- shorted capacitor of wurtzite Al0.67Sc0.33N (0001) on Pt(111) and under Ti(0001), 8 cation planes thick, ordered alloy with zigzag chains of the rarer cation, fcc Pt and hcp Ti strained to fit the film, single domain: RPBE on r2SCAN+rVV10 geometries (remark: not checked against measurements; an electrode reconstructed; an interface reacted; such voltages were far off in lab checks, mostly with the wrong sign) built-in voltage (top electron barrier minus bottom, at zero displacement field) -0.79 V
- Cu(111) (clean surface), surface Cu atom (bonded to 9 Cu, and to O of the adsorbate; 0.2 Å above the adsorbate-free surface's top heavy atom) beside intact adsorbed AlMe2(OiPr), coverage 0.67 per nm²: RPBE ΔSCF on r2SCAN+rVV10 geometries (remark: its lab check passed, but had no case like this) core-level Cu 2p3/2 binding energy (from the Fermi level, calibrated to one measured line) 932.44 eV, core-level Cu 2p3/2 binding-energy shift (relative to the substrate's own line) -0.37 eV
- Ga3AlP4 (P-43m), interstitial Cr, an ordered alloy: r2SCAN distance from the Cr atom to its nearest neighbour, P (charge +2) 2.38 Å
- Mo$_2$N (dimolybdenum nitride) (#141), freestanding (001) thin film (t = 1.19 nm), 18 atomic layers: r2SCAN density of states at the Fermi level 0.529 states/(eV atom)